K2RbFrOI2 (I4mm, #107) was studied in DFT (LDA) (remark: doubtful: it includes the strain energy of another functional's geometry), where its formation energy equals -1.57 eV per atom.
Within OFR2, HfRuN (P4/nmm) is found to have a formation energy of -1.19 eV per atom.
Within DFT (r2SCAN), Rb2SBr4 (I4/mmm, #139) is found to have a formation energy of -1.23 eV per atom.
LiAgPb2Cl6 (R3) was studied in MACE-MPA-0 (machine-learned potential), where its formation energy equals -1.25 eV per atom.
Within vdW-DF2, Sn3NO4F3 (R3, #146) is found to have a formation energy of -1.50 eV per atom.
Within WC, Cu3As (copper arsenide) (Pm-3m, #221) is found to have a formation energy of 0.57 eV per atom. In the lab, Cu3As (phase not stated) shows a formation enthalpy of -2.8 kcal/mol (298 K).
intermetallic Ti5In3 (Cmmm, #65) was studied in DFT (PBEsol), where its formation energy equals -0.16 eV per atom.
Within r²SCAN+D3(BJ)-ATM, Au2GaAlO4 (gold gallium aluminum oxide) (Pmma, #51) is found to have a formation energy of -1.72 eV per atom.
RbNCO (R3m, #160) was studied in hybrid DFT (HSE06), where its formation energy equals -1.02 eV per atom.
Within DFT (PBEsol), intermetallic Zr2TiRh (P4/mmm, #123) is found to have a formation energy of -0.39 eV per atom.
YAlSi2 (P-3m1) was studied in SG4, where its formation energy equals -0.53 eV per atom.
Cu2HgSnSTe3 (Cm) was studied in r²SCAN+SOC (remark: doubtful: it includes the strain energy of another functional's geometry), where its formation energy equals -0.23 eV per atom.
Ta8AlGaGe2 (tantalum aluminum gallium germanide) (P422, #89) was studied in DFT (r2SCAN), where its formation energy equals -0.32 eV per atom.
Ba2SrPbS4 (barium strontium lead sulfide) (P2/m, #10) was studied in vdW-DF-cx, where its formation energy equals -2.08 eV per atom.
Within DFT (r2SCAN), intermetallic YIn2Ga2 (I4/mmm, #139) is found to have a formation energy of -0.17 eV per atom.
Within DFT (LDA), Ba4N2HI (R-3m, #166) is found to have a formation energy of -1.06 eV per atom.
Within MACE-MPA-0 (machine-learned potential), Sr2AuP (strontium gold phosphide) (R-3m, #166) is found to have a formation energy of -0.90 eV per atom.
CaNa2SbH (P4/mmm, #123) was studied in DFT (r2SCAN), where its formation energy equals -0.71 eV per atom.
intermetallic BaZnGa (P6_3/mmc, #194) was studied in DFT (r2SCAN), where its formation energy equals -0.37 eV per atom.
intermetallic TiRhCuSn (F-43m, #216) was studied in SCAN, where its formation energy equals -0.53 eV per atom.
Within hybrid DFT (HSE06), HfNiRhIn (F-43m) is found to have a formation energy of -0.68 eV per atom.
TaAuPtPd (I-4m2) was studied in hybrid DFT (HSE06), where its formation energy equals -0.47 eV per atom.
Within hybrid DFT (HSE06), KTaF6 (potassium tantalum fluoride) (R-3, #148) (remark: doubtful: it includes the strain energy of another functional's geometry) is found to have a formation energy of -3.40 eV per atom.
Within PET-OMAD-S (machine-learned potential), GaN (gallium nitride) (R3m, #160) is found to have a formation energy of -0.61 eV per atom. When GaN (P63mc) is measured, the formation enthalpy is -37.7 kcal/mol, or -0.817 eV/atom (standard heat of formation extracted from N2 equilibrium pressure curve, equilibrium N2 pressure).
intermetallic PdAg8 (I4/mmm, #139) was studied in MACE-MPA-0 (machine-learned potential), where its formation energy equals -0.03 eV per atom.
B6AlP5As2 (R3m) was studied in hybrid DFT (HSE06) (remark: doubtful: it includes the strain energy of another functional's geometry), where its formation energy equals -0.26 eV per atom.
RuPtP (ruthenium platinum phosphide) (F-43m, #216) was studied in DFT (PBEsol), where its formation energy equals -0.52 eV per atom.
Hf3B4 (hafnium boride) (Immm, #71) was studied in r²SCAN+D3(BJ)-ATM, where its formation energy equals -0.93 eV per atom.
Within hybrid DFT (HSE06), intermetallic Li2CdIn (F-43m, #216) is found to have a formation energy of -0.33 eV per atom.
Within SevenNet-l3i5 (machine-learned potential), intermetallic Zn8Al (I4/mmm, #139) is found to have a formation energy of 0.00 eV per atom.
Within hybrid DFT (HSE06), RuTa3CN3 (Pm, #6) is found to have a formation energy of -0.71 eV per atom.
intermetallic NbZr3 (Pmm2, #25) was studied in hybrid DFT (HSE06) (remark: doubtful: it includes the strain energy of another functional's geometry), where its formation energy equals 0.15 eV per atom.